Simulation summary

## I3 La1 (R-3)
PBE+D3(BJ) results
mean atomic volume: 46 Å³/atom

## Bi1 Sb1 Se2 Te1 (Cm), Se-site P (site 1 of 4), 1 in 12
r2SCAN+D3(BJ) results
lattice constant a: 7.225 Å
b: 12.47 Å
c: 10.04 Å
average of the 3 shortest interatomic distances from the doping site: 2.689 Å
lattice volume change on a per-atom basis: -1.851 %